Calculated properties

* rock-salt YS: DFT (r2SCAN) density 4.76 g/cm³, atomisation energy per atom 5.80 eV atom⁻¹, density of states at the Fermi energy 0.448 per eV per atom; vs experiment: density = 4.95 g/cm³ (cubic, theoretical density)
* Al<sub>12</sub>Mo (Im-3): r2SCAN+rVV10 density 3.27 g/cm³, decomposition energy (negative if stable) 18 meV per atom, atomisation energy per atom 4.02 eV atom⁻¹, density of states at the Fermi energy 0.27 per eV per atom; vs experiment: density = 3.28 g/cm³ (pycnometric)
* WSnCu<sub>6</sub>S<sub>8</sub> (P-4m2): DFT (r2SCAN) density 5.21 g/cm³, decomposition energy (negative if stable) 51 meV per atom, atomisation energy per atom 4.08 eV atom⁻¹; vs experiment: WSnCu6S8 (kiddcreekite, cubic, F-43m): density = 4.934 g/cm³ (X-ray density)
* cubic BAs (F-43m): r2SCAN+rVV10 density 5.23 g/cm³, decomposition energy (negative if stable) 10 meV per atom, atomisation energy per atom 4.78 eV atom⁻¹; vs experiment: density = 5.22 g/cm³
* CuCdSb (F-43m): DFT (r2SCAN) density 7.87 g/cm³, decomposition energy (negative if stable) 37 meV per atom, atomisation energy per atom 2.54 eV atom⁻¹, density of states at the Fermi energy 0.28 per eV per atom
* Ti<sub>4</sub>C<sub>3</sub>Bi (P6<sub>3</sub>/mmc): DFT (r2SCAN) density 7.01 g/cm³, decomposition energy (negative if stable) 62 meV per atom, atomisation energy per atom 6.26 eV atom⁻¹, density of states at the Fermi energy 0.44 per eV per atom
* Mo<sub>15</sub>Ca<sub>16</sub>SiO<sub>48</sub> (P-1): r2SCAN+U density 5.04 g/cm³, decomposition energy (negative if stable) 23 meV per atom
* ZnAu<sub>3</sub>Ba<sub>2</sub> (Pmm2): DFT (r2SCAN) density 9.13 g/cm³, decomposition energy (negative if stable) -9 meV per atom, atomisation energy per atom 3.36 eV atom⁻¹, density of states at the Fermi energy 0.59 per eV per atom
* CoBaTeO<sub>6</sub> (P312): r2SCAN+U density 5.38 g/cm³, decomposition energy (negative if stable) 3 meV per atom
* Li3VO4 (Pmn21): DFT (r2SCAN) density 2.69 g/cm³, decomposition energy (negative if stable) -154 meV per atom, atomisation energy per atom 5.15 eV atom⁻¹
* IrBa<sub>3</sub>O<sub>6</sub> (C2/m): DFT (r2SCAN) density 6.91 g/cm³, decomposition energy (negative if stable) -8 meV per atom, atomisation energy per atom 5.25 eV atom⁻¹
* Ta<sub>4</sub>GaTe<sub>4</sub>Se<sub>4</sub> (F-43m): DFT (r2SCAN) density 8.17 g/cm³, decomposition energy (negative if stable) -7 meV per atom, atomisation energy per atom 4.83 eV atom⁻¹, density of states at the Fermi energy 0.71 per eV per atom